{"compound": "Ge on Si's site near the interface of SiO2 on Si0.75Ge0.25(110) strained to Si", "system": "5.0 Å into the amorphous SiO2 from interface 1, at a site bonded to 4 O", "method": "TASK", "remark": "one site in one model; shallow levels aren't counted", "sole stable charge state within the Si₀.₇₅Ge₀.₂₅ band gap [e]": 0.00}